Computed values

| Compound | Space group | System | experiment | Method | Remark | Result |
|---|---|---|---|---|---|---|
| zinc-blende GaN | F-43m | (110) surface, 4.8 Å film | GaN (P63mc): electron affinity 4.1 eV | HSE06@PBE | - | electron affinity 4.03 eV |
| ordered W$_{0.5}$Mo$_{0.5}$N | P6$_3$/mmc, no. 194 | - | - | PBE | - | density of states within about 0.4 eV of the Fermi level 0.420 states/eV per atom |
| ordered Mg$_2$CdPI$_{2.5}$Cl$_{0.5}$ | I4/mmm, no. 139 | - | - | PBE | doubtful: the cell and its end members may not have kept one structure | energy of mixing from Mg2CdPCl3 and Mg2CdPI3 in the P4/mmm structure 23.61 meV/atom |
| ordered W$_{0.5}$Mo$_{0.5}$Si$_2$ | Cmmm, no. 65 | (010) surface, 15.8 Å film | - | WC | doubtful: it includes the strain energy of another functional's geometry | surface energy 2.62 J/m2 |
| Mo1 N2 Nb1 | Pmm2, no. 25 | N-site C (next to 2 Mo and 4 Nb), 12.5% C | - | PBE | - | density of states within about 0.4 eV of the Fermi level 0.320 states/eV per atom |
| Na2 Ni1 O2 | C2/m, no. 12 | - | - | PBE0 | - | theoretical widest gap near the Fermi level 4.014 eV; theoretical gap between filled and empty levels 4.014 eV |
| NiCO3 | R-3c | neutral Ni vacancy, 30-atom cell | - | PBE | - | theoretical widest gap near the Fermi level 0.794 eV; theoretical gap between filled and empty levels 0.000 eV |
| ordered Hg$_{0.5}$Zn$_{0.5}$Te | R3m, no. 160 | (11$\bar{2}$0) surface, 11.1 Å film | - | PBEsol+D3 | doubtful: it includes the strain energy of another functional's geometry | surface energy 0.36 J/m2 |
| SnGe2SeTe2 | P3m1 | neutral Ge vacancy (next to 3 Se and 3 Te), 24-atom cell, from the pure elements | - | SevenNet-0 (machine-learned potential) | doubtful: it includes the strain energy of another functional's geometry | formation energy 0.19 eV |
| Al2 Mn1 Ni1 | P4/mmm, no. 123 | (110) surface, 4.0 Å film | - | LDA | - | density of states within about 0.2 eV of the Fermi level 0.834 states/eV per atom; spin polarisation near the Fermi level -32.73 %; largest spin moment on one atom 2.950 μB |
| C7 Ta5 Zr2 | C2/m, no. 12 | neutral missing C atom (site 2 of 4), 28-atom cell | - | PBEsol | - | density of states within about 0.4 eV of the Fermi level 0.304 states/eV per atom |
| Hf1 Si1 V1 | P4/nmm, no. 129 | (100) surface, 3.6 Å film | - | PBEsol | - | density of states within about 0.2 eV of the Fermi level 1.217 states/eV per atom |